## AlMoO4 (space group Cmmm)
r2SCAN+U results
shear elastic modulus: 130 GPa
modulus of elasticity: 331 GPa

## BeSnP2 (space group I-42d), (100) surface
r2SCAN+rVV10 results
surface energy per unit area: 1.1 J/m^2

## SiS2 (space group P6_3mc)
r²SCAN results
e-ph coupling parameter for 0.1 excess electrons per atom using the r²SCAN functional: 0.36
logarithmic average phonon frequency ω_log at a doping of 0.1 electrons per atom in r2SCAN: 28.7 meV
superconducting Tc from an anisotropic r2SCAN calculation with 0.1 extra electrons/atom: 0.6 K
r2SCAN superconducting Tc for n-type doping of 0.1 electrons/atom: 0.6 K

## NiGe(BO3)2 (space group R-3)
r2SCAN+U results
calculated minimum direct band gap: 4.62 eV

## NiRhB (space group C2/m), (31-1) face, nonmagnetic calculation
r²SCAN results
surface energy per unit area: 2.1 J/m^2

## MgCoF6 (space group R-3)
Boltzmann equation in r2SCAN results
wave-like tunneling fraction of the lattice thermal conductivity at 300 K from the Boltzmann transport equation with r2SCAN: 7.19 %
average frequency-normalised phonon broadening at 300 K at the r2SCAN level: 2.8 %

## ScAlSi (space group P-62m), (30-32) face
r²SCAN results
vacuum work function: 3.9 eV

## Sc5Se8 (space group C2/m)
r²SCAN results
electrical resistivity at 300 K: 72 μΩ-cm